NbRh3 (Pm-3m); DFT-PBEsol; formation energy -0.5 eV per atom
HfTiC2 (I41/amd); DFT-PBEsol (remark: without LO-TO splitting); top zone-centre optical mode 635 cm⁻¹
fcc Cu, under uniaxial strain of +2% in the [111] direction; DFT-PBE; DOS near EF (about ±0.2 eV) 0.294 states/eV per atom; mean magnitude of the group velocity on the Fermi surface 11.24 10⁵ m/s; orientationally averaged unscreened plasma frequency 9.050 eV; ωp (basal plane) 9.064 eV; intraband plasma frequency ωp (E ∥ c) 9.022 eV; orientation-averaged ρλ product 6.801 10⁻¹⁶ Ω m² [measured: unstrained Cu (Fm-3m): plasma energy 9.04 eV (unscreened Drude value), plasma energy 9.3 eV (bulk, Drude parameter)]
B1 N1 (F-43m, #216); rev-vdW-DF2; arithmetic mean of the Voigt and Reuss shear moduli 383.5 GPa; Hill-averaged Young's modulus 858.1 GPa; single-crystal elastic constant C11 781.7 GPa; single-crystal elastic constant C12 172.0 GPa; single-crystal elastic constant C44 447.1 GPa [measured: shear modulus 409 GPa (cubic), Young's modulus 850 GPa (cubic, polycrystal, bulk, 100 nm indent depth, nanoindentation), C11 820 GPa (cubic, 298 K), C12 190 GPa (cubic (c-B1 N1)), C44 480 GPa (cubic)]